Pb(C2O4)2²⁻ (aq), distorted pyramidal, with the ion at the apex, singlet, ligand bound by 4 carboxyl O; ligand, in any protonation state: oxalate
functional: B3LYP-D4/C-PCM with no outer waters
ZPE: 131.7 kJ/mol
number of atoms coordinated to Pb: 4